Within DFT-r2SCAN, the (110) surface of Zr3Cu in P4/mmm (ending in Zr3Cu over Zr3Cu) is found to have an electron work function of 3.9 eV.

A randomly mixed alloy of Ti3Si0.5As0.5 in P42/n was studied in DFT-r2SCAN, where its average volume per atom equals 16 A^3/atom.